First-principles data

Task: estimate the PET-MAD-S 1.6 (machine-learned potential) result for CuAl2SbSe2 (I-4m2, #119).
Answer: formation energy per atom -0.53 eV/atom